Simulation summary

When bulk Bi2Se3 (tetradymite type, R-3m) is measured, the band gap is 0.28 eV. the (0001) Bi2Se3 surface [R-3c, #167] (9.7 Å film) was studied in HSEsol, where its computed band gap equals 1.31 eV.

Within MS-PBEl, the (110) TiTaWAl surface [P4mm, #99] (11.5 Å film) is found to have a density of states within about 0.2 eV of the Fermi level of 0.749 states/eV per atom.